## hydroxylated monoclinic HfO₂ (001) facet with 7.6 μ-OH groups per nm², surface O atom (bonded to 2 Hf, and to Hf of the adsorbate; 0.2 Å below the adsorbate-free surface's top heavy atom) beside the adsorbed product of the step O-H* + O-Hf(C5H5)(NMe2)2* → (O)2Hf(C5H5)(NMe2)* + HNMe2 (earlier: HfCp(NMe2)3 binds at O-H and loses NMe2 as HNMe2), 0.95 nm⁻² coverage
r2SCAN+rVV10 results
remark: the product may have lower forms
shortest bond length O-Hf: 2.13 Å
longest bond length O-Hf: 2.15 Å
bond length O-Hf (to the adsorbate): 2.00 Å